At the r2SCAN+rVV10 level, Cs2LuScS4 (P-3m1, No. 164) shows a Lu quadrupolar coupling constant C_Q (absolute value) of 271 MHz, a frequency of the uppermost Lu NQR line of 58.1 MHz, a main component V_zz of the EFG tensor at Sc of 1.02 ×10²¹ V/m², an asymmetry parameter η of the Sc EFG tensor of 0.00, a Sc quadrupolar coupling constant C_Q (absolute value) of 5.44 MHz and a frequency of the uppermost Sc NQR line of 1.17 MHz.
At the r²SCAN level, MgNi4B4 (P42/n) shows a Ni quadrupolar coupling constant C_Q (absolute value) of 6.13 MHz, a frequency of the uppermost Ni NQR line of 3.08 MHz, a main component V_zz of the EFG tensor at B of 1.51 ×10²¹ V/m², an asymmetry parameter η of the B EFG tensor of 0.26, a B quadrupolar coupling constant C_Q (absolute value) of 1.48 MHz and a frequency of the uppermost B NQR line of 0.748 MHz.
According to r2SCAN+rVV10, Cs2Se3S2 (C2/m, No. 12) has a S quadrupolar coupling constant C_Q (absolute value) of 40.3 MHz and a frequency of the uppermost S NQR line of 20.6 MHz.
At the r²SCAN level, Sr3LuRhO6 (R-3c, No. 167) shows a Lu quadrupolar coupling constant C_Q (absolute value) of 2796 MHz, a frequency of the uppermost Lu NQR line of 599 MHz, a main component V_zz of the EFG tensor at Rh of 2.77 ×10²¹ V/m², an asymmetry parameter η of the Rh EFG tensor of 0.00, a main component V_zz of the EFG tensor at O of 7.73 ×10²¹ V/m² and an asymmetry parameter η of the O EFG tensor of 0.13.
According to r²SCAN, Sr2Pd3CuZn4 (P-4m2) has a Cu quadrupolar coupling constant C_Q (absolute value) of 21.0 MHz and a frequency of the uppermost Cu NQR line of 10.5 MHz.
According to r²SCAN, HfMn4Sn (F-43m, No. 216) has a Mn quadrupolar coupling constant C_Q (absolute value) of 44.3 MHz, a frequency of the uppermost Mn NQR line of 12.7 MHz, a main component V_zz of the EFG tensor at Sn of -2.32 ×10²¹ V/m² and an asymmetry parameter η of the Sn EFG tensor of 0.00.
According to r²SCAN, ZrCr2CP (Cmcm, No. 63) has a Cr quadrupolar coupling constant C_Q (absolute value) of 9.58 MHz, a frequency of the uppermost Cr NQR line of 5.02 MHz, a main component V_zz of the EFG tensor at C of -3.15 ×10²¹ V/m², an asymmetry parameter η of the C EFG tensor of 0.32, a main component V_zz of the EFG tensor at P of 3.73 ×10²¹ V/m² and an asymmetry parameter η of the P EFG tensor of 0.05.
At the r²SCAN level, VCrIrPt (Pmmm, No. 47) shows a Cr quadrupolar coupling constant C_Q (absolute value) of 2.07 MHz and a frequency of the uppermost Cr NQR line of 1.17 MHz.
At the r2SCAN+rVV10 level, (C12H10O4N2)Cl2 (C2, No. 5) shows a Cl quadrupolar coupling constant C_Q (absolute value) of 7.66 MHz and a frequency of the uppermost Cl NQR line of 3.93 MHz.
At the r²SCAN level, LaZn2Sn2 (I4/mmm) shows a Zn quadrupolar coupling constant C_Q (absolute value) of 8.12 MHz, a frequency of the uppermost Zn NQR line of 2.44 MHz, a main component V_zz of the EFG tensor at Sn of -17.0 ×10²¹ V/m² and an asymmetry parameter η of the Sn EFG tensor of 0.00.
According to r²SCAN, Sc3Ni2Ag3 (P-62m, No. 189) has a Ni quadrupolar coupling constant C_Q (absolute value) of 19.7 MHz, a frequency of the uppermost Ni NQR line of 9.83 MHz, a main component V_zz of the EFG tensor at Ag of 10.2 ×10²¹ V/m² and an asymmetry parameter η of the Ag EFG tensor of 0.20.
According to r²SCAN, LaCuZn (Pnma, No. 62) has a Cu quadrupolar coupling constant C_Q (absolute value) of 27.3 MHz, a frequency of the uppermost Cu NQR line of 13.7 MHz, a main component V_zz of the EFG tensor at Zn of 2.67 ×10²¹ V/m², an asymmetry parameter η of the Zn EFG tensor of 0.26, a Zn quadrupolar coupling constant C_Q (absolute value) of 7.88 MHz and a frequency of the uppermost Zn NQR line of 2.34 MHz.
According to r²SCAN, HfZrCTe (P-6m2, No. 187) has a Zr quadrupolar coupling constant C_Q (absolute value) of 11.7 MHz, a frequency of the uppermost Zr NQR line of 3.50 MHz, a main component V_zz of the EFG tensor at C of 0.14 ×10²¹ V/m² and an asymmetry parameter η of the C EFG tensor of 0.00.
At the r²SCAN level, LuSc(BO3)2 (R-3, No. 148) shows a Sc quadrupolar coupling constant C_Q (absolute value) of 9.10 MHz, a frequency of the uppermost Sc NQR line of 1.95 MHz, a main component V_zz of the EFG tensor at B of 2.75 ×10²¹ V/m², an asymmetry parameter η of the B EFG tensor of 0.00, a B quadrupolar coupling constant C_Q (absolute value) of 2.70 MHz and a frequency of the uppermost B NQR line of 1.35 MHz.
According to r²SCAN, Au4InGeSb2 (Fmmm) has a Ge quadrupolar coupling constant C_Q (absolute value) of 3.61 MHz, a frequency of the uppermost Ge NQR line of 0.601 MHz, a main component V_zz of the EFG tensor at Sb of 2.60 ×10²¹ V/m², an asymmetry parameter η of the Sb EFG tensor of 0.18, a Sb quadrupolar coupling constant C_Q (absolute value) of 34.2 MHz and a frequency of the uppermost Sb NQR line of 10.2 MHz.
At the r²SCAN level, CsBF4 (Pnma) shows a B quadrupolar coupling constant C_Q (absolute value) of 0.117 MHz and a frequency of the uppermost B NQR line of 0.064 MHz.